First-principles data

intermetallic CsRbTlBi (010) surface (space group Imm2), thickness t = 12.5 Å by hybrid DFT (HSE06) => calculated smallest direct gap 0.418 eV
tantalum tungsten carbide Ta3W2C5 (space group Immm), (010) face, thickness t = 8.8 Å by rMS-RPBEl (remark: doubtful: it includes the strain energy of another functional's geometry) => surface energy 1.2 J/m2
Pb2SeTe (space group I41/amd), (100) surface, 9.4 Å film by DFT (PBEsol) => surface energy 0.2 J/m2
Al2CO (space group I-42d), (110) surface, 7.8 Å film by hybrid DFT (HSE06) => electron affinity 3.4 eV
VCo2Pt (space group P4/mmm), Cu substituting for Co, 1 in 16 by DFT (PBEsol) => substitution energy 0.5 eV
intermetallic V2Ni3 (001) surface (space group Cmcm), thickness t = 6.1 Å by PBEsol+DMFT => largest lasting moment of a d shell in the paramagnet 1.081 μB, largest instantaneous moment of a d shell 2.251 μB, mass enhancement of the quasiparticles 1.850
half-Heusler MgPdSb (110) surface, thickness t = 15.5 Å by DFT (PBEsol) => work function 4.4 eV
tetragonal SrTiO3 (space group I4/mcm), F substituting for O (6-fold site), 1 in 24 by hybrid DFT (HSE06) => substitution energy -0.2 eV
rubidium plutonium chloride Rb2PuCl6 (space group P-3m1), substitutional bismuth on the plutonium site (Bi_Pu), 25% Bi-doped by PBEsol+SOC (remark: doubtful: the moment doesn't fit the electron count, so bands are partly filled on this k-mesh) => net spin moment of the cell 9.994 μB, largest spin moment on one atom 3.612 μB, largest orbital moment on one atom, in size 2.720 μB
intermetallic Hf4MoPd (space group P4/mmm) by DFT (PBEsol) => density of states within about 0.4 eV of the Fermi level 1.137 states/eV per atom
ZrMoO4 (space group I41/amd), (110) surface, 8.8 Å film by DFT (r2SCAN) => surface energy 1.6 J/m2
strontium oxide SrO (space group P63/mmc) by hybrid DFT (HSE06) => calculated smallest direct gap 4.022 eV [measured: SrO (phase not stated): smallest direct gap = 5.79 eV (2 K, at X)]
intermetallic Ti5Zn2Al (space group I4/mmm), substitutional niobium on the titanium site (Nb_Ti) (next to 4 Al and 8 Ti), 1 out of 20 by DFT-LDA => density of states within about 0.4 eV of the Fermi level 1.040 states/eV per atom
intermetallic FeCo3Ni2 (100) surface (space group C2/m), thickness t = 10.4 Å by DFT (PBEsol) => work function 4.8 eV
palladium tantalum fluoride PdTaF6 (space group C2/m) by DFT-LDA => calculated band gap 0.0 eV
Bi2SbGaTe6, P substituting for Te (site 5 of 6) in a sheet, 1 in 12 by hybrid DFT (HSE06) => calculated gap between filled and empty levels 0.000 eV